{"formula": "ionizing electron–MoH(CO)3 collision producing MoH(CO)2 + CO⁺ + 2e in the gas phase", "xc": "r2SCAN-D4//ωB97X-D3(BJ)", "remark": "not checked against measurements", "thermochemical threshold energy at 0 K [eV]": 15.57}